Computed values

Q: What does r²SCAN with semicore states give for an O atom (bonded to 1 In and 2 Ga at 1.93 to 2.14 Å) in amorphous In-Ga-Zn oxide (In:Ga:Zn = 1:4:1) (defect-free, quenched sample 5) (remark: such values missed their lab check; a learned potential made the glass)?
A: The ¹⁷O quadrupolar coupling constant C_Q is 5.76 MHz.

Task: estimate the r²SCAN with semicore states result for an O atom (bonded to 1 In, 1 Ga and 1 Zn at 1.83 to 2.25 Å) in amorphous In-Ga-Zn-O (In:Ga:Zn = 3:2:1) (pristine, quenched model 4) (remark: such values missed their lab check; a learned potential made the glass).
Answer: ¹⁷O quadrupolar coupling constant C_Q 5.21 MHz